crystal & case & theory & remark & result \\
\hline
SiH$_{3}$Cl(a) → SiH$_{3}$(a) + Cl(a) on Si-terminated t-MoSi$_{2}$(112) predosed to a coverage of 16.9 F atoms/nm² & 1.24 nm² cell & RPBE//rev-vdW-DF2 & the surface itself rearranges; the layer rearranges into a higher form than its reference, and a lower one may exist; the layer has a lower arrangement that the search missed; may include a further rebuilding of the surface & reverse activation barrier from the separately adsorbed products 1.53 eV \\
elementary step CH$_{3}$C(C)O* → O* + CH$_{3}$CC* on an Si-terminated MnP-type RhSi(011) slab (lattice setting b < a < c) carrying 15.2 preadsorbed Si per nm² & 1.58 nm² cell & RPBE//rev-vdW-DF2 & the barrier may be too high, as the path starts above the reactants' lowest state; the surface itself rearranges & reverse activation barrier from the separately adsorbed products 1.99 eV \\
MoOBr* dissociation to MoBr* + O* over Si-precovered, Si-terminated Mo$_{3}$Si(110) (17.7 adatoms/nm²) & 1.35 nm² cell & rev-vdW-DF2 & this method missed its lab check on clean surfaces' barriers; the surface itself rearranges; an adsorbed state may be short-lived; the saddle has no imaginary mode on a rigid slab; the search may have missed a lower arrangement of the layer & reverse activation barrier from the separately adsorbed products 1.43 eV \\
dissociation of adsorbed SiH$_{3}$CH$_{3}$ into adsorbed CH$_{3}$ and SiH$_{3}$ on the Co/Si-terminated CoSi(100) surface bearing 1.9 cyclopentadienyl (Cp) per nm² & 1.56 nm² cell & optB88-vdW//rev-vdW-DF2 & the same calculation in rev-vdW-DF2 missed its lab check on clean surfaces' barriers & reverse activation barrier from the separately adsorbed products 1.08 eV; energy of the transition state relative to the gas-phase reactant -0.07 eV \\
the reaction Si3H8* + Cl* → SiH3SiH2SiH2* + HCl* on Si-terminated NbSi2(10-12) precovered with 9.1 Cl per nm² & 1.53 nm² cell & rev-vdW-DF2 & this method missed its lab check on clean surfaces' barriers; the surface itself rearranges; the layer rearranges into a lower form than its reference; the layer rearranges into a higher form than its reference, and a lower one may exist; the layer has a lower arrangement that the search missed; the barrier may be too high, as the path starts above the reactants' lowest state; the search may have missed a lower arrangement of the layer; may include a further rebuilding of the surface & reverse activation barrier from the separately adsorbed products 1.96 eV \\
CHCHC* → CHC* + CH* over CsCl-type RuSi(110) terminated by Ru and Si, Si precoverage 14.4 nm⁻² & 0.97 nm² cell & optB88-vdW//rev-vdW-DF2 & the same calculation in rev-vdW-DF2 missed its lab check on clean surfaces' barriers; the surface itself rearranges; an adsorbed state may be short-lived; the barrier may be far too high, as the path may not begin at the reactant's lowest pose; the products may have a lower form, or attract & reverse activation barrier from the separately adsorbed products 2.14 eV \\
dissociation of adsorbed Si$_{2}$H$_{6}$ into adsorbed SiH$_{3}$SiH$_{2}$ and H on Cl-precovered Ru(0001) (5.9 Cl atoms per nm²) & 1.02 nm² cell & optB88-vdW//rev-vdW-DF2 & the same calculation in rev-vdW-DF2 missed its lab check on clean surfaces' barriers; an adsorbate has partly split & reverse activation barrier from the separately adsorbed products 0.47 eV \\
CH$_{3}$CH$_{2}$I(ads) → C$_{2}$H$_{5}$(ads) + I(ads) on MeCp-covered Ir(111) (1.9 MeCp/nm²) & 1.61 nm² cell & RPBE//rev-vdW-DF2 & further bonds break past the saddle & reverse activation barrier from the separately adsorbed products 1.55 eV \\
CH$_{3}$CHCH$_{2}$* scission to CH$_{2}$CHCH$_{2}$* + H* on Si-terminated IrSi (011) (axis convention b < a < c) precovered by 15.3 Si nm⁻² & 1.57 nm² cell & rev-vdW-DF2 & this method missed its lab check on clean surfaces' barriers; the surface itself rearranges; an adsorbed state may be short-lived; the barrier may be too high, as the path starts above the reactants' lowest state; the layer is metastable & reverse activation barrier from the separately adsorbed products 1.65 eV \\
reaction Si2H6* → 2 SiH3* on Si-terminated PtSi(011) (axes b < a < c) precovered with 3.8 CH2CHCH2 per nm² & 1.58 nm² cell & RPBE//rev-vdW-DF2 & the barrier may be too high, as the path starts above the reactants' lowest state & reverse activation barrier from the separately adsorbed products 2.39 eV; energy of the transition state relative to the gas-phase reactant 2.00 eV; energy of the transition state less that on the clean surface, both relative to the gas 1.05 eV \\
surface reaction CH$_{3}$OH(ads) + F(ads) → CH$_{3}$O(ads) + HF(ads) on Rh(111) bearing 9.9 preadsorbed F per nm² & 1.01 nm² cell & optB88-vdW//rev-vdW-DF2 & the same calculation in rev-vdW-DF2 missed its lab check on clean surfaces' barriers; an adsorbed state may be short-lived & reverse activation barrier from the separately adsorbed products 1.25 eV \\